| Formula | Space group | Method | Result | experiment |
|---|---|---|---|---|
| SbSeCl | Pnma | r²SCAN+rVV10 | ρ_calc 4.78 g/cm³; cohesive energy 2.93 eV per atom | - |
| CuAsTe | P21/c | rev-vdW-DF2 | ρ_calc 6.06 g/cm³; total DOS at the Fermi energy 0.223 per eV per atom | - |
| Tc4CoGe3 | P4/mmm | DFT (r2SCAN) | ρ_calc 10.27 g/cm³; cohesive energy 5.23 eV per atom; total DOS at the Fermi energy 0.476 per eV per atom | - |
| LiMgGa | P-62m | DFT (PBE) | ρ_calc 3.08 g/cm³; energy relative to the most stable decomposition products 3 meV/atom; cohesive energy 2.14 eV per atom; total DOS at the Fermi energy 0.31 per eV per atom | - |
| AgI (silver monoiodide) | P63/mmc | r²SCAN+D4 | ρ_calc 5.92 g/cm³; energy relative to the most stable decomposition products 49 meV/atom | AgI (phase not stated): density 5.67 g/cm³ (298 K) |
| TaGe2 (tantalum digermanide) | I4/mcm | r²SCAN+rVV10 | ρ_calc 10.14 g/cm³; energy relative to the most stable decomposition products 266 meV/atom; cohesive energy 5.46 eV per atom; total DOS at the Fermi energy 0.56 per eV per atom | TaGe2 (CrSi2 type, P6222): density 11.28 g/cm³ (pycnometric) |
| LuTeCl | Pmmn | r²SCAN+D4 | ρ_calc 5.90 g/cm³; energy relative to the most stable decomposition products 38 meV/atom | - |
| full-Heusler Co2FeIn | - | DFT (r2SCAN) | ρ_calc 9.14 g/cm³; energy relative to the most stable decomposition products 150 meV/atom; cohesive energy 4.09 eV per atom; total DOS at the Fermi energy 0.60 per eV per atom | - |
| La6MgGe | Fm-3m | DFT (PBEsol) | ρ_calc 6.54 g/cm³; total DOS at the Fermi energy 1.24 per eV per atom | - |
| PdAu2 | C2/m | DFT (r2SCAN) | ρ_calc 16.59 g/cm³; energy relative to the most stable decomposition products 5 meV/atom; total DOS at the Fermi energy 0.31 per eV per atom | - |
| PaUCo2 | P213 | DFT (r2SCAN) | ρ_calc 15.19 g/cm³; energy relative to the most stable decomposition products 18 meV/atom; cohesive energy 5.47 eV per atom; total DOS at the Fermi energy 0.89 per eV per atom | - |
| ThCr2Si2-type BaRu2As2 | I4/mmm | r²SCAN+rVV10 | ρ_calc 7.69 g/cm³; energy relative to the most stable decomposition products -146 meV/atom; cohesive energy 5.16 eV per atom; total DOS at the Fermi energy 0.33 per eV per atom | - |
| LuSeF | Pmmn | r²SCAN+D4 | ρ_calc 6.60 g/cm³; energy relative to the most stable decomposition products 148 meV/atom | - |
| Sc4Pd3Pt | Im-3m | DFT (PBEsol) | ρ_calc 8.29 g/cm³; total DOS at the Fermi energy 0.66 per eV per atom | - |
| Cs2AgGeBr4Cl2 | I4/mmm | r²SCAN+rVV10 | ρ_calc 4.64 g/cm³; energy relative to the most stable decomposition products 8 meV/atom; cohesive energy 3.05 eV per atom; total DOS at the Fermi energy 0.13 per eV per atom | - |
| CsRh2As2 | I4/mmm | DFT (PBEsol) | ρ_calc 7.03 g/cm³; total DOS at the Fermi energy 0.29 per eV per atom | - |
| LiCoTaSe4 | R3m | DFT (r2SCAN) | ρ_calc 7.00 g/cm³; cohesive energy 4.27 eV per atom; total DOS at the Fermi energy 0.452 per eV per atom | - |
| CaIn3 | Pm-3m | DFT (r2SCAN) | ρ_calc 6.22 g/cm³; energy relative to the most stable decomposition products 31 meV/atom; cohesive energy 2.73 eV per atom; total DOS at the Fermi energy 0.40 per eV per atom | - |
| BaSiO3 | Cmc21 | DFT (r2SCAN) | ρ_calc 4.39 g/cm³; energy relative to the most stable decomposition products 23 meV/atom; cohesive energy 6.27 eV per atom | BaSiO3 (orthorhombic, P212121): density 4.399 g/cm³ (298 K) |
| Li4Ba2AlP | Pmm2 | DFT (r2SCAN) | ρ_calc 2.92 g/cm³; energy relative to the most stable decomposition products 67 meV/atom; cohesive energy 2.58 eV per atom; total DOS at the Fermi energy 0.21 per eV per atom | - |
| BaPt3Ge | P4mm | DFT (r2SCAN) | ρ_calc 12.97 g/cm³; cohesive energy 5.36 eV per atom; total DOS at the Fermi energy 0.20 per eV per atom | - |
| MnTiO3 | Pnma | DFT (r2SCAN) | ρ_calc 4.90 g/cm³; energy relative to the most stable decomposition products 58 meV/atom; cohesive energy 6.06 eV per atom | MnTiO3 (pyrophanite, R-3): density 4.54 g/cm³ |
| BaPtS2 | P4/mbm | r²SCAN+rVV10 | ρ_calc 7.20 g/cm³; energy relative to the most stable decomposition products 27 meV/atom; cohesive energy 5.08 eV per atom | - |
| YCd2 | I4/mmm | DFT (PBE) | ρ_calc 7.05 g/cm³; energy relative to the most stable decomposition products 91 meV/atom; cohesive energy 2.15 eV per atom; total DOS at the Fermi energy 0.71 per eV per atom | - |